crystal, symmetry, system, functional, DOS within ~0.2 eV of E_F [states/eV per atom]
Nb2Ru3IrCo2, Pmm2, at 10 GPa, LDA, 0.960
IrCoCu2Al6, P3m1, -, mBEEF, 0.251